Computed values

We ran PBEsol on CdInGa4 (I-4m2) (remark: doubtful: the cell and its end members may not have kept one structure) and found that its E_mix (ref. InGa₂ and CdGa₂, both Fd3̄m) is 1.892 meV atom⁻¹.